Computed values

an O vacancy with added 2 H near the interface of SiO2 on Si(001) (model 3), 1.8 Å into the amorphous SiO2 from interface 1 by r2SCAN meta-GGA (remark: one site in one model; shallow levels aren't counted; its depth differs with its charge) → charge state of lowest formation energy over the whole Si band gap 0.00 e